DFT results

formula	symmetry	system	functional	remark	result
ferroelectric LiTaO3	R3c	Cd on Li's site	HSE06	a further charge may be stable; this method missed its lab check	highest stable charge 1 e; lowest stable charge 0.00 e
a-InGaZnO₄ with OH coverage of 6.9 nm⁻²	-	N atom (in C4H13N2OZr; bonded to 2 C and Zr) of the adsorbed product of the step O-Zr(NMe2)3* + H2O → O-Zr(NMe2)2(OH)* + HNMe2 (earlier: Zr(NMe2)4 binds at O-H and loses NMe2 as HNMe2), surface concentration Γ = 0.86 nm⁻²	r²SCAN+rVV10	one small patch, and a learned potential made the glass; the surface is metastable, as it has a lower form; the product may have lower forms	bond length N-C 1.45 Å; bond length N-Zr 2.07 Å; height above the adsorbate-free surface's top heavy atom 2.0 Å
In-Ga-Zn oxide (amorphous, 3:1:1 metal atomic ratio)	-	O vacancy holding one H (charge 0; as H on metal; the missing O was bonded to 2 In and 2 Zn; nearest metals Zn at 1.8 Å, In at 2.1 Å, Zn at 2.5 Å, In at 2.5 Å and Zn at 3.7 Å)	HSE06 on r²SCAN geometries	not checked against measurements; a learned potential made the glass; it may ionize in a larger cell; this form is never the stable one in HSE06	standard deviation of the whole ESR pattern from In, Ga and H hyperfine splittings 152.3 mT; standard deviation of the whole ESR pattern from In, Ga and H hyperfine splittings (without the nucleus that adds most) 23.1 mT; participation ratio of the spin (as a share of a cell of about 170 atoms) 0.021
aqueous PAA + HF oxidation of the Si–Ge bond of SiH₃–GeH₃, a SiGe cluster model	-	3 additional explicit water molecules, 1 M preassociated etchant, single-step oxidation	PBE0-D3(BJ)/SMD//B3LYP-D4	this method missed its lab check; ωB97M-V's barriers for Ge and SiGe are far above those from measured etch rates	Gibbs energy barrier at 25 °C (largest rise from the reactants or any minimum reached first) 103.6 kJ/mol; log10 of the Eyring rate per bond in s⁻¹ (25 °C, 1 mol/L of preassociated etchant) -5.4
amorphous In-Ga-O with In:Ga = 1:1	-	O atom (neighbours Ga at 1.85 Å (which has 5 O), Ga at 1.97 Å (4 O), In at 2.17 Å (5 O), In at 2.54 Å (6 O); 2.48 Å from the defect) at an O vacancy holding two H (charge 0; as two H on metals; the missing O was bonded to 2 In and 2 Ga; nearest metals Ga at 2.2 Å, Ga at 2.2 Å, In at 2.3 Å, In at 2.8 Å and In at 3.4 Å)	LAK ΔSCF on r²SCAN geometries	not checked against measurements; a learned potential made the glass	core-level O 1s binding-energy shift (relative to its element's mean in the defect-free film) -0.53 eV
pre-reaction complex of the gas-phase oxidative addition Pt(CH₃)₂(CO) + CH₃CH₂I → Pt(C₂H₅)(CH₃)₂I(CO)	-	in the singlet electronic state	PW6B95-D3(BJ)//ωB97X-D3(BJ)	not checked against measurements	enthalpy at 298 K relative to the separated reactants -74.8 kJ/mol
α-cristobalite SiO2(101) with 4.9 F per nm²	-	Cl atom (bonded to Ta; Cl-Ta 2.32 Å; one of 4 alike) of intact adsorbed TaCl5, coverage 0.61 per nm²	r²SCAN+rVV10	-	height above the adsorbate-free surface's top heavy atom 1.4 Å
Ge(100)-(2×1), with one H on each dimer atom	-	reaction Ge-H* + Zr(NMe2)4 → Ge-NMe2* + ZrH(NMe2)3 (ligand's swap with surface hydrogen), 1.28 nm² cell	RPBE//r²SCAN+rVV10	not checked against measurements	adsorption energy before reaction (negative if bound) 0.63 eV; reaction energy (from the separated reactants to the separated products) 1.11 eV; reaction energy (from the separated reactants to the adsorbed products, before desorption) 1.78 eV; desorption energy of the gaseous product -0.67 eV
β-ZrF₄(100) slab with one ZrF₄ unit added	-	reaction Zr(NH2)2* + F* + NH3(g) → Zr(NH2)3* + HF(g) at the added Zr atom (originally bonded to 6 F), lateral cell area of 1.54 nm²	ωB97M-V//r²SCAN+rVV10	not checked against measurements; a state may be metastable	reaction energy of the ligand's uptake 0.83 eV
hydrogenated amorphous silicon carbide (SiC:H) with 42% H (modelled as Si40C44H60)	-	reaction Si-C + HCl → Si-Cl + H-C of one molecule with one Si-C bond, at one 1.89 Å bond picked for a low product, with the attacked Si bonded to 4 C, and the leaving C to 1 H and 3 Si at angles of 84°, 113° and 116° to the bond, in the product	r²SCAN+rVV10	the glass is a bond-switching model	distance from the attacked Si to the leaving C 3.43 Å; distance from the attacked Si to the molecule's Cl 2.11 Å; distance from the molecule's Cl to the transferred H 2.53 Å; distance from the leaving C to the transferred H 1.09 Å
hydroxylated anatase TiO₂(001) surface (4.7 terminal OH/nm²)	-	C atom (in C2H3O2; bonded to 2 O and C) of the adsorbed product of the step OH* + AcOH → OAc* + H2O, surface concentration Γ = 0.78 nm⁻²	r²SCAN ΔSCF on r²SCAN+rVV10 geometries	the real surface's full reconstruction is left out; the product may have lower forms; less sure, as electrons probably drifted into a level that the hole pulls down	core-level C 1s binding energy (from the vacuum level of the adsorbate-free surface, calibrated to one measured line) 294.32 eV
aqueous oxidation of the Si-B bond of SiH2(OH)-BH3⁻ (a cluster model of boron-doped silicon) by peracetic acid with HF	-	3 additional explicit water molecules, 1 M preassociated etchant, single-step oxidation	ωB97M-V/C-PCM//B3LYP-D4	this method missed its lab check; another of the molecules may react from a side branch more easily	Gibbs energy barrier at 25 °C (largest rise from the reactants or any minimum reached first) 94.1 kJ/mol; log10 of the Eyring rate per bond in s⁻¹ (25 °C, 1 mol/L of preassociated etchant) -3.7